1. amorphous InGaZnO4 of low density (5.53 g/cm³), O atom (bonded to 2 In and 2 Zn; 2.44 Å from the defect) at an O vacancy (charge +2; the missing O was bonded to 2 In, 1 Ga and 1 Zn; nearest metals Zn at 2.2 Å, In at 2.5 Å, In at 2.6 Å, Ga at 3.0 Å and Ga at 3.3 Å): LAK on r2SCAN geometries (remark: such values missed their lab check; a learned potential made the glass; includes a lasting rearrangement of the glass) quadrupole coupling C_Q of ¹⁷O 2.59 MHz
2. amorphous In-Ga-Zn oxide (In:Ga:Zn = 5:1:6), O atom (bonded to 3 In and 1 Ga at 1.87 to 2.61 Å), defect-free, quenched sample 1: HSE06 on r2SCAN geometries (remark: such values missed their lab check; a learned potential made the glass) quadrupole coupling C_Q of ¹⁷O 3.62 MHz
3. amorphous form of Ga2O3, O atom (bonded to 3 Ga; 3.02 Å from the defect) at interstitial H (charge -1; as H on metal; nearest metals Ga at 1.6 Å, Ga at 2.0 Å, Ga at 2.7 Å, Ga at 2.8 Å and Ga at 3.2 Å): HSE06 on r2SCAN geometries (remark: such values missed their lab check; a learned potential made the glass; usually not the lowest form at this charge) quadrupole coupling C_Q of ¹⁷O 4.47 MHz